Simulation summary

formula, system, functional, remark, mean bond distance of the stretching bonds [angstrom]
a-SiO2 (4.1 OH/nm²), "band of the antisymmetric Si-O stretch of O bonded to two Si (one mode per cell) at the reacting site after the step O-SiHCl2* + H2O → O-SiHCl(OH)* + HCl (earlier: SiHCl3 binds at O-H and loses Cl as HCl), cell covering 1.5 square nanometres", DFT (PBEsol), "one small patch, and a learned potential made the glass; the product may have lower forms", 1.629
adsorbate-free Si(001)-(2x1), "band of the symmetric Si-Cl stretch of Cl bonded to Si (mixed with the Si-Si stretch of SiH bonded to two Cl and Si; one mode per cell) at the reacting site after the step SiH2Cl2(g) → SiHCl2* + H* (at the two atoms of one dimer (bare Si and bare Si)), cell covering 2.4 square nanometres", DFT (PBEsol), the product may have lower forms, 2.058